First-principles data

When the gas-phase dissociative ionization e⁻ + TaCl4(NMe2) → TaCl3(NMe2) + Cl⁺ + 2 e⁻ is calculated with B2GP-PLYP-D3(BJ)//ωB97X-D3(BJ) (remark: not checked against measurements), the thermochemical threshold at 0 K is 16.78 eV. When the gas-phase ion-pair formation e⁻ + GeMe2(OMe) → GeMe2⁺ + OCH3⁻ + e⁻ is calculated with ωB97M-V//ωB97X-D3(BJ) (remark: not checked against measurements), the thermochemical threshold at 0 K is 8.94 eV. We ran B2GP-PLYP-D3(BJ)//ωB97X-D3(BJ) on the gas-phase dissociative ionization e⁻ + Al(iPr)Cl → Al(iPr)⁺ + Cl + 2 e⁻ (remark: not checked against measurements) and found that its thermochemical threshold at 0 K is 10.82 eV. When the gas-phase dissociative ionization e⁻ + Si(OMe)3(OCH2CF3) → Si(OMe)3 + OCH2CF3⁺ (rearranged) + 2 e⁻ is calculated with B2GP-PLYP-D3(BJ)//ωB97X-D3(BJ) (remark: not checked against measurements), the thermochemical threshold at 0 K is 13.23 eV. When the gas-phase dissociative ionization e⁻ + BMe3(OH2) → BMe3⁺ + H2O + 2 e⁻ is calculated with PBE0-D3(BJ)//ωB97X-D3(BJ) (remark: not checked against measurements), the thermochemical threshold at 0 K is 9.65 eV. We ran ωB97M-V//ωB97X-D3(BJ) on the loss of Br⁻ from MnBr(CO) on gas-phase electron attachment to leave neutral Mn(CO) (remark: not checked against measurements; a ligand is only loosely held, with no true bond) and found that its thermochemical threshold at 0 K is 0.04 eV. We ran ωB97M-V//ωB97X-D3(BJ) on Cl-atom loss on electron ionization of gaseous TaCl2Br (products: TaClBr⁺ + Cl + 2 e⁻) (remark: not checked against measurements; a ground state's spin is unsure) and found that its thermochemical threshold at 0 K is 12.45 eV. We ran CCSD(T)//ωB97X-D3(BJ) on the gas-phase dissociative ionization e⁻ + InMe(OEt) → In(OEt)⁺ + CH3 + 2 e⁻ (remark: not checked against measurements) and found that its thermochemical threshold at 0 K is 8.93 eV. We ran ωB97M-V//ωB97X-D3(BJ) on the gas-phase ion-pair formation e⁻ + GeMe3(SiH3) → GeMe2(SiH3)⁺ + CH3⁻ + e⁻ (remark: not checked against measurements) and found that its thermochemical threshold at 0 K is 9.68 eV. When the ionizing electron–TaO(OH)2 collision in the gas phase that yields the TaO(OH) cation, a neutral OH fragment and 2 free electrons is calculated with CCSD(T)//ωB97X-D3(BJ) (remark: not checked against measurements), the thermochemical threshold at 0 K is 13.10 eV. When the loss of S⁻ from MoSF3 on gas-phase electron attachment to leave neutral MoF3 is calculated with PBE0-D3(BJ)//ωB97X-D3(BJ) (remark: not checked against measurements), the thermochemical threshold at 0 K is 1.72 eV. When dissociative ionization of gaseous AlFBr into AlBr + F⁺ + 2 e⁻ by electron impact is calculated with ωB97M-V//ωB97X-D3(BJ) (remark: not checked against measurements), the thermochemical threshold at 0 K is 21.89 eV. When the gas-phase dissociative ionization e⁻ + MoO2MeCl → Mo(O)MeCl⁺ + O + 2 e⁻ is calculated with ωB97M-V//ωB97X-D3(BJ) (remark: not checked against measurements), the thermochemical threshold at 0 K is 14.63 eV. When dissociative electron attachment to gas-phase Ni(C2H4)(CO) producing Ni(CO)⁻ and C2H4 is calculated with r2SCAN-D4//ωB97X-D3(BJ) (remark: not checked against measurements), the thermochemical threshold at 0 K is 1.15 eV. When the gas-phase dissociative electron attachment e⁻ + ZrCl3(OAc) → ZrCl3 + OAc⁻ is calculated with ωB97M-V//ωB97X-D3(BJ) (remark: not checked against measurements), the thermochemical threshold at 0 K is 2.13 eV. We ran CCSD(T)//ωB97X-D3(BJ) on ion-pair production in the gas phase (e + HNO3 → HONO⁺ + O⁻ + e) (parent molecule: nitric acid) (remark: not checked against measurements) and found that its thermochemical threshold at 0 K is 12.54 eV. When the gas-phase dissociative ionization e⁻ + SiCl(OMe)3 → SiCl(OMe)2⁺ + OCH3 + 2 e⁻ is calculated with B2GP-PLYP-D3(BJ)//ωB97X-D3(BJ) (remark: not checked against measurements), the thermochemical threshold at 0 K is 11.82 eV. When the gas-phase ion-pair formation e⁻ + As(iPr)Cl2 → As(iPr)Cl⁺ + Cl⁻ + e⁻ is calculated with ωB97M-V//ωB97X-D3(BJ) (remark: not checked against measurements), the thermochemical threshold at 0 K is 7.63 eV. We ran CCSD(T)//ωB97X-D3(BJ) on dissociative electron attachment to gas-phase NiCl(OH) producing NiCl⁻ and OH (remark: not checked against measurements; a ground state's spin is unsure) and found that its thermochemical threshold at 0 K is 2.54 eV. We ran PBE0-D3(BJ)//ωB97X-D3(BJ) on the NCO⁻ + Te(NCO) fragmentation channel in DEA to gaseous Te(NCO)2 (remark: not checked against measurements) and found that its thermochemical threshold at 0 K is -0.92 eV. When e + Sb(CF3) → Sb+ + CF3- + e (ion-pair production, gas phase) is calculated with B2GP-PLYP-D3(BJ)//ωB97X-D3(BJ) (remark: not checked against measurements; an atom's spin-orbit lowering may be too small), the thermochemical threshold at 0 K is 8.94 eV. We ran PBE0-D3(BJ)//ωB97X-D3(BJ) on the gas-phase ion-pair formation e⁻ + PO(OMe)2 → PO(OMe)⁻ + OCH3⁺ (rearranged) + e⁻ (remark: not checked against measurements) and found that its thermochemical threshold at 0 K is 8.86 eV. We ran ωB97M-V//ωB97X-D3(BJ) on ion-pair production in the gas phase (e + SiH3(NiPr2) → SiH2(NiPr2)⁺ + H⁻ + e) (remark: not checked against measurements) and found that its thermochemical threshold at 0 K is 8.95 eV. When the gas-phase dissociative ionization e⁻ + BCl2(NEtMe) → BCl2⁺ + NEtMe + 2 e⁻ is calculated with B2GP-PLYP-D3(BJ)//ωB97X-D3(BJ) (remark: not checked against measurements), the thermochemical threshold at 0 K is 12.62 eV.